| Formula | Space group | Case | Theory | Theoretical direct band gap [eV] |
|---|---|---|---|---|
| rhombohedral Cs₅CuSb₂(112̄0) surface | R3̄m, No. 166 | slab thickness = 15.9 Å | HSE03 | 0.553 |